Simulation summary

## reaction CoCl2* + Si* → CoCl* + SiCl* on Co/Si-terminated CoSi2(110)
rev-vdW-DF2 results
remark: the saddle is only one stage's, and another may be higher; DFT didn't follow the whole path
Co-Cl distance in the transition state (breaking bond): 2.17 Å
Cl-Si distance in the transition state (forming bond): 2.92 Å
magnitude of the transition state's imaginary frequency (rigid slab): 46 cm-1
net Bader charge on the adsorbate in the transition state: -0.48 e
zero-point correction to the forward barrier: -0.01 eV